Q: What does optB88-vdW//rev-vdW-DF2 give for the reaction of Ir(acac)2* with H* to form Ir(acac)* and Hacac* on the Ir(100) surface (Hacac: acetylacetone (enol), acac: acetylacetonate) (remark: the same calculation in rev-vdW-DF2 missed its lab check; the saddle is only one stage's, and another may be higher; the barrier may be far too high, as the path may not begin at the reactant's lowest pose; DFT didn't follow the whole path; the saddle is mainly another motion than the bond's breaking)?
A: The activation barrier from the separately adsorbed reactants is 1.89 eV.

Q: What does r2SCAN+rVV10//rev-vdW-DF2 give for the surface reaction H$_2$* + Cl* ⟶ HCl* + H* over mixed Ni–Si-terminated NiSi(111) with 6.9 nm⁻² of preadsorbed Cl (1.16 nm² cell) (remark: the same calculation in rev-vdW-DF2 missed its lab check on clean surfaces' barriers; the layer rearranges into a higher form than its reference, and a lower one may exist)?
A: The activation barrier from the separately adsorbed reactants is 0.94 eV and the reverse activation barrier from the separately adsorbed products is 0.42 eV.